DFT results

When wurtzite-structure Al$_{0.75}$Sc$_{0.25}$N with 16.7% of its cation sites occupied by La (no applied stress, one SQS realization with cell contents Al$_{28}$Sc$_{12}$La$_{8}$N$_{48}$) is calculated with r2SCAN, the basal-plane static dielectric constant at fixed strain is 12.77 and the clamped static relative permittivity along the c axis is 16.21.

When Ru interstitial migration in hafnium diboride (P6/mmm, No. 191) is calculated with PBEsol on r2SCAN geometries (remark: not checked against measurements; may not be converged with the cell's size), the solution energy at the highest saddle point, relative to bulk Ru is 12.18 eV.

We ran transition-state theory on r2SCAN-D4//PBE0-D3(BJ) on the gas-phase reaction W(NEt2)6 → WH(NEt2)5 + EtN=CHMe (remark: not checked against measurements) and found that its log10 of the high-pressure-limit rate constant in s⁻¹ at 200 °C is -10.1, its log10 of the high-pressure-limit rate constant in s⁻¹ at 300 °C is -6.0 and its log10 of the high-pressure-limit rate constant in s⁻¹ at 400 °C is -3.0.

When the reaction AlCpI2* → AlI2* + (Cp)* on Al-terminated θ-CuAl2(001) is calculated with RPBE//rev-vdW-DF2, the energy of the activated complex relative to the reactant in the gas phase is -0.27 eV.